Compound, Case, Theory, Remark, "Fluorine-carbon distance in the transition-state geometry, for the bond that breaks [angstrom]", Lower bound for the TS imaginary mode (magnitude) [cm^-1]
RuAl(110) at zero adsorbate coverage, "etch step CF4(g) → CF3 (on 2 Ru) + F (on 1 Al and 1 Ru) (CF4 breaking its C-F bond), in-plane supercell area: 1.00 nm2", r2SCAN+rVV10, r2SCAN+rVV10's magnetism here may be an artefact, 1.90, 441
"adsorbate-free, TiO2-terminated (001) slab of tetragonal SrTiO3", "etch step CH2F2(g) → CH2F (on 1 O and 1 Ti) + F (on 1 Ti) (CH2F2 breaking its C-F bond), in-plane supercell area: 1.21 nm2", r2SCAN+rVV10, -, 2.02, 372